an O vacancy near the interface of amorphous HfO2 on monolayer WSe2, 4.2 Å into the amorphous HfO2 from interface 2, at a site bonded to 3 Hf / HISS (remark: one site in one model; a metastable level in HSE06; not converged with the cell's size; the same calculation in HSE06 missed its lab check) / transition level above valence band of monolayer WSe2 (+1/0) 1.47 eV